DFT results

Task: estimate the LAK on r2SCAN geometries result for an O atom (bonded to 1 Ga and 2 Zn; 1.72 Å from the defect) at interstitial H (charge -1; as a hydroxyl; nearest metals Ga at 2.6 Å, Zn at 2.6 Å, Ga at 2.7 Å, Zn at 2.7 Å and In at 3.0 Å) in amorphous phase of InGaZnO₄ (270 K/ps quench) (remark: such values missed their lab check; a learned potential made the glass; it may ionize in a larger cell; metals trap two of the electrons, and in HSE06 such forms are almost never as stable as charge +1; includes a lasting rearrangement of the glass).
Answer: oxygen-17 quadrupolar coupling C_Q 4.49 MHz